Q: What does HSE give for an Y dopant on a Zr site complexed with an O monovacancy (YZr–VO) in HZO (Pc) (polar orthorhombic phase, Hf and Zr in alternate (001) planes, charge +2, spin 1/2, on the O site with 1 Hf and 2 Zr at a mean 2.11 Å, about C1 symmetry, nucleus: O with 1 Zr at 2.13 Å, 2 Hf at 2.18 Å and 1 Y at 2.79 Å, 2.62 Å from the atom with the most spin)?
A: The net p-electron spin within the atom's projector augmented-wave sphere is 0.029 electrons.